Computed values

compound	symmetry	case	theory	EA [eV]
MgGaAs	C2	(100) surface, 7.4 Å film	PBEsol	4.4